1. SiO2 glass, one NO molecule: r2SCAN+rVV10 (remark: not checked against measurements; a learned potential made the glass; the search can miss sites where the gas takes an electron or reacts) barrier to permeation (highest point of the easiest path through the glass, relative to the free gas, median over 5 cells) 0.50 eV, barrier to permeation with zero-point energy (highest point of the easiest path through the glass, relative to the free gas, median over 5 cells) 0.55 eV, barrier to diffusion (highest point of the easiest path through the glass, relative to the lowest site, median over 5 cells) 0.86 eV, barrier to diffusion with zero-point energy (highest point of the easiest path through the glass, relative to the lowest site, median over 5 cells) 0.87 eV